Calculated properties

orthorhombic AlCaB3O7 (Cmme, orthorhombic) was studied in r2SCAN, where its total magnetic moment per atom equals 0.00 Bohr magnetons per atom.